Si-O bond breaking by H2O in the water-solvated Si(OH)3-OSiH3 cluster model of SiO2, in neat water with 6 additional explicit waters, associative route by ωB97M-V/SMD//B3LYP-D4 (remark: this method missed its lab check) → ΔE_elec of the product complex vs. separated reactants -34.2 kJ/mol